Within HSE12, AgCu$_3$ (P4/mmm, tetragonal) is found to have a density of states within about 0.2 eV of the Fermi level of 0.215 states/eV per atom.
Within HSE, SrCa$_2$Mg$_2$Ga$_2$ (11$\bar{2}$0) (R$\bar{3}$m, rhombohedral) (7.3 Å thick film) is found to have a density of states within about 0.2 eV of the Fermi level of 0.715 states/eV per atom.
Within r2SCAN+SOC, HfTa$_3$C$_2$As$_2$ (11$\bar{2}$0) (P3m1, trigonal) (8.3 Å thick film) is found to have a density of states within about 0.2 eV of the Fermi level of 0.428 states/eV per atom.
Within r²SCAN, the (110) surface of RhPdZnGa (P4mm) (6.4 Å film) is found to have a density of states within about 0.2 eV of the Fermi level of 0.338 states/eV per atom.
Mg$_4$Cu$_2$Zn (0001) (R$\bar{3}$m, rhombohedral) (7.0 Å thick film) was studied in DFT-LDA (remark: doubtful), where its density of states within about 0.2 eV of the Fermi level equals 0.388 states/eV per atom.
Within r²SCAN, Cr$_2$Mn (10$\bar{1}$1) (P$\bar{3}$m1, trigonal) (9.9 Å thick film) is found to have a density of states within about 0.2 eV of the Fermi level of 1.240 states/eV per atom.
A 2D form of TaSeTe (P3m1, trigonal) (4-layer) was studied in HISS, where its density of states within about 0.2 eV of the Fermi level equals 0.516 states/eV per atom.
Within r²SCAN, TaW$_6$ (10$\bar{1}$0) (R$\bar{3}$, rhombohedral) (6.8 Å thick film) is found to have a density of states within about 0.2 eV of the Fermi level of 0.812 states/eV per atom.
Within r²SCAN, Ag$_4$CuAl$_3$ (110) (P2/m, monoclinic) (9.8 Å thick film) is found to have a density of states within about 0.2 eV of the Fermi level of 0.279 states/eV per atom.
Within PBEsol+SOC, MgNd$_2$Ni$_2$ (100) (P4/mbm, tetragonal) (3.7 Å thick film) is found to have a density of states within about 0.2 eV of the Fermi level of 2.597 states/eV per atom and a largest spin moment on one atom of 3.181 μB.
Au$_3$Cu$_2$ (Immm, orthorhombic) was studied in GGA-PBEsol, where its density of states within about 0.2 eV of the Fermi level equals 0.278 states/eV per atom.
Within r²SCAN, Hf$_2$PdNi$_3$Al$_2$ (11$\bar{2}$0) (P3m1, trigonal) (6.1 Å thick film) is found to have a density of states within about 0.2 eV of the Fermi level of 0.803 states/eV per atom.
NiAu$_5$ (100) (C2/m, monoclinic) (17.5 Å thick film) was studied in HSEsol, where its density of states within about 0.2 eV of the Fermi level equals 0.353 states/eV per atom.
Ag$_2$Cu$_3$ (10$\bar{1}$1) (R$\bar{3}$m, rhombohedral) (4.7 Å thick film) was studied in HSE, where its density of states within about 0.2 eV of the Fermi level equals 0.213 states/eV per atom.
Within GGA-PBEsol, VMnRuCo (110) (F$\bar{4}$3m, cubic) (6.2 Å thick film) (remark: doubtful) is found to have a density of states within about 0.2 eV of the Fermi level of 1.050 states/eV per atom, a spin polarisation near the Fermi level of 11.39 % and a largest spin moment on one atom of 3.511 μB.
WTi$_2$VC$_4$ (010) (C2/m, monoclinic) (7.5 Å thick film) was studied in r²SCAN, where its density of states within about 0.2 eV of the Fermi level equals 0.417 states/eV per atom.
Ir$_4$Ni$_5$ (110) (I4/mmm, tetragonal) (22.0 Å thick film) was studied in r2SCAN+rVV10, where its density of states within about 0.2 eV of the Fermi level equals 1.464 states/eV per atom.
Ba$_2$ScO$_4$ (001) (I4/mmm, tetragonal) (6.6 Å thick film) was studied in AM05, where its density of states within about 0.2 eV of the Fermi level equals 1.288 states/eV per atom.
Within optPBE-vdW, Nb$_2$AuC (11$\bar{2}$0) (R3m, rhombohedral) (9.4 Å thick film) is found to have a density of states within about 0.2 eV of the Fermi level of 0.636 states/eV per atom.
VNi$_2$Zn (110) (P4/mmm, tetragonal) (9.0 Å thick film) was studied in DFT-LDA, where its density of states within about 0.2 eV of the Fermi level equals 0.775 states/eV per atom.
Within GGA-PBEsol, K2NiF4-type Sr$_2$RuO$_4$ is found to have a density of states within about 0.2 eV of the Fermi level of 0.487 states/eV per atom.
PdAg$_3$ (Pmmn, orthorhombic) was studied in TASK, where its density of states within about 0.2 eV of the Fermi level equals 0.223 states/eV per atom.
η-AuSn$_4$ (010) (Ccce, orthorhombic) (17.6 Å thick film) was studied in vdW-DF-C09 (remark: doubtful), where its density of states within about 0.2 eV of the Fermi level equals 0.524 states/eV per atom.
Within GGA-PBEsol, the (11-20) surface of CaYS2 (P63/mmc) (9.7 Å film) is found to have a density of states within about 0.2 eV of the Fermi level of 0.530 states/eV per atom.